DFT results

We ran r²SCAN+rVV10 on a Si atom (bonded to 3 H, and to 2 Ni and Si of the surface) of intact adsorbed SiH3 on NiSi(010) (clean surface, Pnma indexing, b = shortest axis) (θ = 0.89 nm⁻²) (remark: the thin slab distorts; the surface is metastable, as it has a lower form; at best metastable, as a reacted form is lower) and found that its distance from Si to its nearest bonded H neighbour is 1.49 Å, its maximum bond distance r_max(Si–H) is 1.65 Å, its minimum adsorbate–substrate bond length d(Si–Ni) is 2.31 Å, its longest Si–Ni(surf) bond length is 2.50 Å, its Si–Si bond distance to the substrate surface is 2.33 Å and its height along the surface normal, measured from the adsorbate-free slab's topmost heavy atom is 1.7 Å.

We ran r²SCAN+rVV10 on a Si atom (bonded to 3 H and N, and to 2 O of the surface) of intact adsorbed trisilylamine on hydroxylated m-HfO2(-111) slab with 2.3 singly coordinated and 2.3 bridge-bonded OH groups per nm² of surface (θ = 0.76 nm⁻²) and found that its distance from Si to its nearest bonded H neighbour is 1.51 Å, its maximum bond distance r_max(Si–H) is 1.68 Å, its Si-N bond distance is 1.90 Å, its minimum adsorbate–substrate bond length d(Si–O) is 1.83 Å, its longest Si–O(surf) bond length is 1.90 Å and its height along the surface normal, measured from the adsorbate-free slab's topmost heavy atom is 0.4 Å.